HSE06-D3(BJ)//r2SCAN+rVV10 predicts that the ligand transfer F* + AlH(CH3)2 → H* + AlF(CH3)2, which hands H to a top Al atom (originally bonded to 6 F) on alpha-AlF$_{3}$ (01-12), 6-fold coordinated site (surface unit cell of 1.92 nm²) (remark: not checked against measurements) has an E$_{ads}$ before reaction (negative = bound) of -2.47 eV, an E$_{rxn}$, isolated reactants to isolated products of -0.02 eV, a reaction energy before product desorption, relative to the separated reactants of -2.75 eV and a ΔE$_{des}$ of the gaseous product of 2.74 eV. RPBE//r2SCAN+rVV10 predicts that the reaction O-InMe(dmp)* + H2O → O-In(OH)(dmp)* + CH4 (co-reactant's ligand exchange; following O-H* + InMe2(dmp) → O-InMe(dmp)* + CH4; the grafted In is bonded to two OH of the surface; dmp = 3-dimethylaminopropyl) on hydroxylated rutile SnO$_{2}$(110) with 4.7 terminal OH and 4.7 μ-OH per nm² (surface cell area 1.29 nm²) (remark: not checked against measurements; sensitive to the slab's thickness) has an E$_{ads}$ before reaction (negative = bound) of -0.29 eV, an energy of reaction between isolated reactants and isolated products of -0.86 eV, a reaction energy ΔE, separated reactants → adsorbed products (before desorption) of -0.76 eV and an energy of desorption of the gaseous product of -0.10 eV. r2SCAN+rVV10 predicts that the reaction O-H* + SiMe3(NHSiMe3) → O-SiMe3* + SiMe3(NH2) (first ligand exchange) on amorphous InGaZnO4 with 6.9 OH per nm² (1.16 nm² cell) (remark: not checked against measurements; one patch of a glass that a learned potential made) has an adsorption energy E$_{ads}$ of the reactant (negative = exothermic) of -1.37 eV, an E(separated products) − E(separated reactants) of -0.75 eV, a ΔE from infinitely separated reactants to infinitely separated products for the best of the sites tested of -0.89 eV, a ΔE (separated reactants → adsorbed products, before desorption) of -2.02 eV and a volatile by-product desorption energy of 1.27 eV. rev-vdW-DF2//r2SCAN+rVV10 gives the ligand transfer F* + Sn(acac)2 → acac* + SnF(acac), which hands acac to a top Al atom (originally bonded to 2 O and 2 F) on F-terminated α-Al$_{2}$O$_{3}$(0001) (10.2 F/nm²) (surface unit cell of 1.37 nm²) (remark: not checked against measurements; the starting site has a lower form) an E$_{ads}$ before reaction (negative = bound) of -0.37 eV, an E$_{rxn}$, isolated reactants to isolated products of -1.26 eV, a reaction energy before product desorption, relative to the separated reactants of -2.05 eV and a ΔE$_{des}$ of the gaseous product of 0.78 eV. r2SCAN+rVV10 gives the etch step (*Si)2(*SiI)SiI + MeOH(g) → (*Si)2(*SiI)Si(OCH3) + HI(g) (MeOH replacing I) on silicon (100) surface in the 2×1 reconstruction with one iodine atom at each end of every dimer (1.18 nm² supercell) (remark: not checked against measurements; includes the strain of a crowded layer) an adsorption energy E$_{ads}$ before reaction (negative = exothermic) of -0.25 eV, an E(separated products) − E(separated reactants) of 0.02 eV and a reaction energy E$_{rxn}$ (separated reactants to separated products, best of the sites sampled) of -0.07 eV. r2SCAN+rVV10 predicts that the reaction Si-N-H* + Ti(NMe2)4 → Si-N-Ti(NMe2)3* + HNMe2 (next cycle's ligand exchange; following N-H* + SiCl4 → N-SiCl3* + HCl and then N-SiCl3* + NH3 → N-SiCl2(NH2)* + HCl and then N-SiCl2(NH2)* + NH3 → N-SiCl(NH2)2* + HCl and then N-SiCl(NH2)2* + NH3 → N-Si(NH2)3* + HCl; the grafted Si is bonded to one NH of the surface) on β-Si$_{3}$N$_{4}$(0001) (NH$_{2}$: 6.0/nm², NH: 6.0/nm²) (1.50 nm² surface cell) (remark: not checked against measurements) has an adsorption energy E$_{ads}$ of the reactant (negative = exothermic) of -0.74 eV, an E(separated products) − E(separated reactants) of -0.54 eV and a ΔE (separated reactants → adsorbed products, before desorption) of -0.39 eV. HSE06-D3(BJ)//r2SCAN+rVV10 gives the ligand transfer F* + SiCl(CH3)3 → Cl* + SiF(CH3)3, which hands Cl to a top Li atom (originally bonded to 5 F) on (100)-oriented LiF surface (surface unit cell of 1.18 nm²) (remark: not checked against measurements) an E$_{ads}$ before reaction (negative = bound) of -0.59 eV, a reaction energy before product desorption, relative to the separated reactants of 0.17 eV and an energy change of reaction at infinite separation of reactants and products, using the lowest-energy form of the surface found of -0.20 eV. rev-vdW-DF2//r2SCAN+rVV10 gives the reaction NH3 → NH2* + H* (dissociative adsorption) on pristine Ni(111) surface (surface cell area 0.83 nm²) (remark: not checked against measurements) an E$_{ads}$ before reaction (negative = bound) of -0.96 eV and a reaction energy with the separated reactants as the zero of energy, to the product of -0.86 eV. r2SCAN+rVV10 gives the reaction MoF6 → MoF5* + F* (dissociative adsorption) on pristine Pt(111) surface (surface cell area 1.07 nm²) (remark: not checked against measurements; a structure isn't fully relaxed; its electronic state is in doubt) an E$_{ads}$ before reaction (negative = bound) of -0.64 eV. r2SCAN+rVV10 gives the ligand transfer Cl* + Al(CH3)3 → CH3* + AlCl(CH3)2, which hands CH3 to a top Cu atom (originally bonded to 3 Cl) on CuCl(110) (1.60 nm² cell) (remark: not checked against measurements; the whole slab distorted, so it may not be the real surface) an E$_{ads}$ before reaction (negative = bound) of -0.77 eV and an energy change of reaction at infinite separation of reactants and products, using the lowest-energy form of the surface found of -0.15 eV. r2SCAN+rVV10 gives the etch step (*O)2Si(CH3)2 + H2O(g) → (*O)2Si(CH3)(OH) + CH4(g) (H2O replacing CH3) on amorphous SiO2 with 4.1 Si-CH3 per nm² (at the Si that starts bonded to O at 1.64, O at 1.65, C at 1.84 and C at 1.85 Å, whose 1.85 Å bond breaks, 1.45 nm² cell) (remark: not checked against measurements; one patch of a glass that a learned potential made; one site of one small amorphous model) an adsorption energy E$_{ads}$ before reaction (negative = exothermic) of -0.44 eV. r2SCAN+rVV10 predicts that the reaction O-H* + Ti(OiPr)4 → O-Ti(OiPr)3* + iPrOH (first ligand exchange) on hydroxylated bixbyite In2O3(111), with 3.4 bridging OH per nm² (1.78 nm² cell) (remark: not checked against measurements; a more strongly bound state lies off this path) has an E$_{ads}$ before reaction (negative = bound) of -2.38 eV. rev-vdW-DF2//r2SCAN+rVV10 predicts that the etch step (*Ge)GeBr3 + H2O(g) → *GeH + GeBr3(OH)(g) (H2O breaking the last Ge-Ge back bond) on Ge(111), with one H on each top Ge atom (1.25 nm² cell) (remark: not checked against measurements) has an adsorption energy E$_{ads}$ before reaction (negative = exothermic) of -0.25 eV, an E(separated products) − E(separated reactants) of 0.90 eV, an energy of the adsorbed products relative to the separated reactants of 0.54 eV and a desorption energy E$_{des}$ of the volatile product of 0.36 eV. r2SCAN+rVV10 gives the etch step (*Si)3CH + CH3(g) → (*Si)3C• + CH4(g) (CH3• taking H) on 4H-SiC(000-1) surface with each topmost C atom terminated by one H atom (0.98 nm² supercell) (remark: not checked against measurements; on the hexagonally stacked one of this polytype's two terraces) an adsorption energy E$_{ads}$ before reaction (negative = exothermic) of -0.11 eV, an E(separated products) − E(separated reactants) of -0.29 eV, an energy of the adsorbed products relative to the separated reactants of -0.42 eV and a desorption energy E$_{des}$ of the volatile product of 0.13 eV. RPBE//r2SCAN+rVV10 predicts that the etch step CHF3(g) → CHF2 (on 1 O and 1 Ru) + F (on 1 Ru) (CHF3 breaking its C-F bond) on clean RuO$_{2}$(110) surface (surface unit cell of 1.18 nm²) (remark: not checked against measurements; its electronic state is in doubt; r2SCAN+rVV10's magnetism here may be an artefact) has an E$_{ads}$ before reaction (negative = bound) of 0.18 eV and a reaction energy with the separated reactants as the zero of energy of -0.80 eV. r2SCAN+rVV10 gives the reaction NH3(g) → NH2* + H* (dissociative adsorption; NH2 goes to the Ga atom and H to the N atom) at two bonded surface atoms (bare Ga and bare N) on bare (10-10) face of GaN with −1.5% strain parallel to the surface (surface cell area 1.28 nm²) (remark: not checked against measurements) an E$_{ads}$ before reaction (negative = bound) of -1.71 eV and a product energy referenced to the separated reactants, at the energetically preferred site found of -2.17 eV. RPBE//r2SCAN+rVV10 gives the ligand transfer F* + BCl3 → Cl* + BFCl2, which hands Cl to a top Mg atom (originally bonded to 5 F; already with 1 Cl in place of as many F) on (110)-oriented MgF$_{2}$ surface (surface unit cell of 1.58 nm²) (remark: not checked against measurements) an E$_{ads}$ before reaction (negative = bound) of 0.21 eV and a reaction energy before product desorption, relative to the separated reactants of 0.80 eV. ωB97M-V//r2SCAN+rVV10 gives the reaction O-H* + ZnEt2 → O-ZnEt* + C2H6 (first ligand exchange) on hydroxylated monoclinic HfO$_{2}$(-111) with 2.3 terminal OH, 2.3 bridging OH and 2.3 H$_{2}$O per nm² (surface cell area 1.31 nm²) (remark: not checked against measurements) an E$_{ads}$ before reaction (negative = bound) of -1.11 eV and an E$_{rxn}$ at the most stable site found (separated products vs. separated reactants) of -2.00 eV. HSE06-D3(BJ)//r2SCAN+rVV10 predicts that the ligand transfer F* + SOCl2 → Cl* + SOFCl, which hands Cl to the added Zr atom (originally bonded to 6 F) on β-ZrF4(100) with one added ZrF4 unit (1.54 nm² cell) (remark: not checked against measurements) has an E$_{ads}$ before reaction (negative = bound) of -0.97 eV, an E$_{rxn}$, isolated reactants to isolated products of 0.18 eV, a reaction energy before product desorption, relative to the separated reactants of -0.16 eV and a ΔE$_{des}$ of the gaseous product of 0.34 eV. HSE06-D3(BJ)//r2SCAN+rVV10 gives the reaction OH* + tBuOH → OtBu* + H2O (surface group's replacement) on hydroxylated wz-ZnO(0001) with 5.6 bridging OH per nm² (surface cell area 1.08 nm²) (remark: not checked against measurements; the polar slab has an unscreened field) an E$_{ads}$ before reaction (negative = bound) of -1.31 eV and an E$_{rxn}$ at the most stable site found (separated products vs. separated reactants) of -0.23 eV. rev-vdW-DF2//r2SCAN+rVV10 predicts that the reaction AsH2C(CH3)3(g) + CH3* → AsHC(CH3)3* + CH4(g) (exchange with a surface group; the molecule's H atom bonds to the surface group's C atom, and the rest of the molecule stays on the surface) at a surface Ga atom on otherwise clean GaP(110) (with H bonded to a neighboring P, cell area 1.25 nm²) (remark: not checked against measurements) has an adsorption energy E$_{ads}$ of the reactant (negative = exothermic) of -0.92 eV, an E(separated products) − E(separated reactants) of -0.66 eV, a ΔE (separated reactants → adsorbed products, before desorption) of -0.87 eV and a volatile by-product desorption energy of 0.21 eV. r2SCAN+rVV10 predicts that the reaction N2H4(g) → N2H3* + H* (dissociative adsorption; N2H3 goes to the In adatom and H to the N rest atom) at an adatom and the nearest rest atom (bare In and bare N) on bare InN(000-1)-2×2 surface with In adatoms (surface cell area 1.30 nm²) (remark: not checked against measurements) has an E$_{ads}$ before reaction (negative = bound) of -1.52 eV and a reaction energy with the separated reactants as the zero of energy, to the product of -2.50 eV. r2SCAN+rVV10 predicts that the reaction NH3 → NH2* + H* (dissociative adsorption) on GaAs(110) clean surface (surface cell area 1.35 nm²) (remark: not checked against measurements) has an E$_{ads}$ before reaction (negative = bound) of -1.34 eV, a reaction energy with the separated reactants as the zero of energy, to the product of 0.23 eV and a product energy referenced to the separated reactants, at the energetically preferred site found of -0.21 eV. rev-vdW-DF2//r2SCAN+rVV10 predicts that the reaction Sb(CH3)3(g) → Sb(CH3)2* + CH3* (dissociative adsorption; Sb(CH3)2 goes to the Sb atom and CH3 to the In atom) at two bonded surface atoms (bare In and bare Sb) on clean InSb(110) (1.80 nm² cell) (remark: not checked against measurements) has an E$_{ads}$ before reaction (negative = bound) of -0.78 eV and a reaction energy with the separated reactants as the zero of energy, to the product of -0.69 eV.